Calculated properties

1. FePt$_4$Ni$_3$ (space group P4mm, no. 99): DFT-r2SCAN (remark: doubtful: it includes the strain energy of another functional's geometry) formation energy -0.14 eV/atom